DFT results

Q: What does rVV10 give for a sheet of TiP2O6F2 (P-3) (1 layer)?
A: The E_form is -2.63 eV/atom.

Q: What does mBEEF give for NbSiTi (P-62m, #189) (remark: doubtful: it includes the strain energy of another functional's geometry)?
A: The E_form is -0.65 eV/atom.

Task: estimate the r²SCAN result for ordered ZnS₀.₂₅Te₀.₇₅ (Cm, #8).
Answer: E_form -0.63 eV/atom

Task: estimate the r²SCAN result for CaIn₂Ni₂ (C2/m, #12).
Answer: E_form -0.29 eV/atom

Q: What does r2SCAN+D3(BJ) give for HfS₃Se₃TiZr (R3, #146)?
A: The E_form is -1.62 eV/atom.

Q: What does HSE give for MgTiCuIn (P4mm) (remark: doubtful: it includes the strain energy of another functional's geometry)?
A: The E_form is -0.09 eV/atom.

Q: What does PET-OMat-S (machine-learned potential) give for Al₂Ga₃Sb₃Se₃ (Pmm2, #25)?
A: The E_form is -0.34 eV/atom.

Q: What does DFT-LDA give for CrB-type manganese monoboride (remark: doubtful: it includes the strain energy of another functional's geometry)?
A: The E_form is -0.54 eV/atom.
Experimentally, MnB (orthorhombic, Pnma) has a formation enthalpy of -75.3 kJ/mol (298.15 K).

Task: estimate the DFT-LDA result for MgPdGa (Pnma) (remark: doubtful: it includes the strain energy of another functional's geometry).
Answer: E_form -0.61 eV/atom

Q: What does rev-vdW-DF2 give for Al₂CuRu (Fm-3m, #225) (remark: doubtful: it includes the strain energy of another functional's geometry)?
A: The E_form is -0.42 eV/atom.

Task: estimate the PBEsol+D3(BJ) result for AsP₂S₆ (P-31m, #162).
Answer: E_form -0.26 eV/atom

Q: What does MACE-MPA-0 (machine-learned potential) give for CoIn₂Sc₃ (P4/mmm, #123)?
A: The E_form is -0.42 eV/atom.